Within r2SCAN-D4//ωB97X-D3(BJ), the gas-phase dissociative ionization e⁻ + Rh(allyl)(CO)3 → Rh(CO)3 + allyl⁺ + 2 e⁻ (remark: not checked against measurements) is found to have a minimum energy thermochemically required for the reaction at 0 K of 10.50 eV. dissociative electron capture by gaseous SiF3Br to give SiF2Br + F⁻ was studied in PBE0-D3(BJ)//ωB97X-D3(BJ) (remark: not checked against measurements), where its minimum energy thermochemically required for the reaction at 0 K equals 3.32 eV. Cl⁺ fragment ion production via e⁻ + ZnCl(OH) → Zn(OH) + Cl⁺ + 2e⁻ in the gas phase was studied in r2SCAN-D4//ωB97X-D3(BJ) (remark: not checked against measurements), where its minimum energy thermochemically required for the reaction at 0 K equals 17.47 eV. Cl⁺ fragment ion production via e⁻ + MoO2FCl → MoO2F + Cl⁺ + 2e⁻ in the gas phase was studied in ωB97M-V//ωB97X-D3(BJ) (remark: not checked against measurements), where its minimum energy thermochemically required for the reaction at 0 K equals 17.15 eV. Within CCSD(T)//ωB97X-D3(BJ), the gas-phase dissociative ionization e⁻ + CHCl2I → CHCl2 + I⁺ + 2 e⁻ is found to have a minimum energy thermochemically required for the reaction at 0 K of 12.11 eV. Within B2GP-PLYP-D3(BJ)//ωB97X-D3(BJ), the gas-phase dissociative ionization e⁻ + InMe2(iPr) → InMe2 + iPr⁺ + 2 e⁻ (remark: not checked against measurements) is found to have a minimum energy thermochemically required for the reaction at 0 K of 9.59 eV. Within B2GP-PLYP-D3(BJ)//ωB97X-D3(BJ), Cl⁺ fragment ion production via e⁻ + SnF2Cl2 → SnF2Cl + Cl⁺ + 2e⁻ in the gas phase (remark: not checked against measurements) is found to have a minimum energy thermochemically required for the reaction at 0 K of 16.40 eV. the gas-phase dissociative ionization e⁻ + GeH(OMe)3 → GeH(OMe)2⁺ + OCH3 + 2 e⁻ was studied in r2SCAN-D4//ωB97X-D3(BJ) (remark: not checked against measurements), where its minimum energy thermochemically required for the reaction at 0 K equals 10.71 eV. Within PBE0-D3(BJ)//ωB97X-D3(BJ), Cl⁺ fragment ion production via e⁻ + ZrCl3(OAc) → ZrCl2(OAc) + Cl⁺ + 2e⁻ in the gas phase (remark: not checked against measurements) is found to have a minimum energy thermochemically required for the reaction at 0 K of 17.65 eV. Within B2GP-PLYP-D3(BJ)//ωB97X-D3(BJ), gas-phase dissociative attachment (e + SiH3(NH2) → NH2 + SiH3⁻) (remark: not checked against measurements) is found to have a minimum energy thermochemically required for the reaction at 0 K of 3.06 eV. Within ωB97M-V//ωB97X-D3(BJ), gas-phase dissociative attachment (e + Si(NH2)2 → NH2⁻ + Si(NH2)) (remark: not checked against measurements) is found to have a minimum energy thermochemically required for the reaction at 0 K of 3.67 eV. Within B2GP-PLYP-D3(BJ)//ωB97X-D3(BJ), the gas-phase dissociative electron attachment e⁻ + BCl2(dmae) → BCl(dmae) + Cl⁻ (dmae: 2-dimethylaminoethoxo) (remark: not checked against measurements) is found to have a minimum energy thermochemically required for the reaction at 0 K of 1.59 eV. the gas-phase dissociative ionization e⁻ + Mo(PhEt) → Mo⁺ + PhEt + 2 e⁻ (PhEt: ethylbenzene) was studied in PBE0-D3(BJ)//ωB97X-D3(BJ) (remark: not checked against measurements), where its minimum energy thermochemically required for the reaction at 0 K equals 8.19 eV. the gas-phase dissociative electron attachment e⁻ + AlCl(NEt2) → AlCl⁻ + NEt2 was studied in CCSD(T)//ωB97X-D3(BJ) (remark: not checked against measurements), where its minimum energy thermochemically required for the reaction at 0 K equals 1.74 eV. Within B2GP-PLYP-D3(BJ)//ωB97X-D3(BJ), the ion-pair process e⁻ + Fe(CO)4(OH2) → [Fe(CO)4]⁻ + [H2O]⁺ + e⁻ (gas phase) (remark: not checked against measurements; the double hybrid and the other functionals disagree; spin-contaminated) is found to have a minimum energy thermochemically required for the reaction at 0 K of 11.93 eV. the gas-phase ion-pair formation e⁻ + SiH2I2 → SiH2I⁺ + I⁻ + e⁻ was studied in PBE0-D3(BJ)//ωB97X-D3(BJ) (remark: not checked against measurements), where its minimum energy thermochemically required for the reaction at 0 K equals 7.81 eV. electron-impact ion-pair formation from gas-phase TaBr5 giving TaBr4⁺ and Br⁻ was studied in r2SCAN-D4//ωB97X-D3(BJ) (remark: not checked against measurements), where its minimum energy thermochemically required for the reaction at 0 K equals 6.43 eV. the gas-phase dissociative electron attachment e⁻ + ZnMe(SH) → Zn(SH)⁻ + CH3 was studied in B2GP-PLYP-D3(BJ)//ωB97X-D3(BJ) (remark: not checked against measurements), where its minimum energy thermochemically required for the reaction at 0 K equals 1.35 eV. F⁺ fragment ion production via e⁻ + WF2Cl → WFCl + F⁺ + 2e⁻ in the gas phase was studied in ωB97M-V//ωB97X-D3(BJ) (remark: not checked against measurements; a ground state's spin is unsure), where its minimum energy thermochemically required for the reaction at 0 K equals 22.79 eV. Within ωB97M-V//ωB97X-D3(BJ), the gas-phase ion-pair formation e⁻ + BCpCl2 → BCl2⁺ + Cp⁻ + e⁻ (remark: not checked against measurements) is found to have a minimum energy thermochemically required for the reaction at 0 K of 9.11 eV. Within B2GP-PLYP-D3(BJ)//ωB97X-D3(BJ), the gas-phase ion-pair formation e⁻ + BCl(OH) → B(OH)⁺ + Cl⁻ + e⁻ (remark: not checked against measurements) is found to have a minimum energy thermochemically required for the reaction at 0 K of 9.18 eV. F⁺ fragment ion production via e⁻ + GeFBr2 → GeBr2 + F⁺ + 2e⁻ in the gas phase was studied in PBE0-D3(BJ)//ωB97X-D3(BJ) (remark: not checked against measurements), where its minimum energy thermochemically required for the reaction at 0 K equals 20.66 eV. electron-impact ion-pair formation from gas-phase RuClBr3 giving RuClBr2⁺ and Br⁻ was studied in r2SCAN-D4//ωB97X-D3(BJ) (remark: not checked against measurements; a ground state's spin is unsure), where its minimum energy thermochemically required for the reaction at 0 K equals 7.81 eV. dissociative electron attachment to gas-phase RhBr yielding Br⁻ and Rh was studied in CCSD(T)//ωB97X-D3(BJ) (remark: not checked against measurements; a ground state's spin is unsure; an atom's spin-orbit lowering may be too small), where its minimum energy thermochemically required for the reaction at 0 K equals -0.23 eV.